First-principles data

Within DFT-r2SCAN, MnAlO3 in No. 148 (remark: not the ground state) is found to have a density of states within about 0.2 eV of the Fermi level of 0.563 states/eV per atom, a spin polarisation near the Fermi level of 100 % and a largest spin moment on one atom of 3.587 μB. Within r²SCAN+rVV10, NbWS2Te2 in No. 187 (in the unit cell of TiWS2Te2) is found to have a density of states within about 0.2 eV of the Fermi level of 0.796 states/eV per atom. Within optB86b-vdW, HfGe2 in Cmcm (+1% uniaxial strain along [001]) is found to have a density of states within about 0.2 eV of the Fermi level of 0.279 states/eV per atom. Within LAK, Ge4SiC3 in No. 156 is found to have a density of states within about 0.2 eV of the Fermi level of 0.164 states/eV per atom. K2NbRuO6 in No. 225 was studied in DFT-PBEsol, where its density of states within about 0.2 eV of the Fermi level equals 0.516 states/eV per atom. MnFeInGa in No. 47 ((010) plane strained biaxially by -3%, remaining dimensions unchanged) was studied in DFT-HSE06, where its density of states within about 0.2 eV of the Fermi level equals 0.257 states/eV per atom, its spin polarisation near the Fermi level equals 6.91 %, its largest spin moment on one atom equals 4.123 μB, its energy relative to the unstrained cell equals 22.54 meV/atom and its mean in-plane stress, positive in tension equals -7.881 GPa. Within MS-PBEl, RhAg in Pm-3m is found to have a density of states within about 0.2 eV of the Fermi level of 0.885 states/eV per atom, a mean Fermi velocity of 4.204 10⁵ m/s, a spin polarisation near the Fermi level of -69.10 % and a largest spin moment on one atom of 1.075 μB. Within LAK, YNi3Al2 in No. 65 (in the unit cell of YNi3Ga2) is found to have a density of states within about 0.2 eV of the Fermi level of 0.709 states/eV per atom. Within DFT-r2SCAN, CrFeCoSn in No. 216 (remark: doubtful: the cells may be in different spin or electronic states, so their differences needn't come from the stated change) is found to have a density of states within about 0.2 eV of the Fermi level of 0.669 states/eV per atom, a mean Fermi velocity of 2.870 10⁵ m/s, a spin polarisation near the Fermi level of 31.54 % and a largest spin moment on one atom of 3.105 μB. Zr2S in No. 194 was studied in r²SCAN+rVV10, where its density of states within about 0.2 eV of the Fermi level equals 0.384 states/eV per atom. Within BEEF-vdW, Zr6Nb in No. 148 is found to have a density of states within about 0.2 eV of the Fermi level of 1.469 states/eV per atom. Within DFT (LDA), TaTi2S5Se in P3m1 is found to have a density of states within about 0.2 eV of the Fermi level of 0.584 states/eV per atom.